DFT results

Task: estimate the r²SCAN+rVV10 result for the reaction Si-O + NH3 → Si-NH2 + H-O of one molecule with one Si-O bond in compacted SiO2 glass (with the unreacted molecule near a typical 1.62 Å bond between the Si to be attacked (4 O neighbors) and the leaving O (2 Si neighbors, bond angle 125°)) (remark: the glass is a bond-switching model; other bonds change too).
Answer: distance between the attacked Si and the leaving O 1.59 Å, distance of the molecule's nitrogen atom from the attacked silicon atom 3.20 Å, distance between the N of the molecule and the transferred H 1.01 Å and O···H distance (leaving atom to transferred atom) 2.46 Å